Simulation summary

## Cd2SSe (space group P-4m2, No. 115)
vdW-DF-cx results
remark: without LO-TO splitting
highest Γ-point phonon frequency: 255 cm⁻¹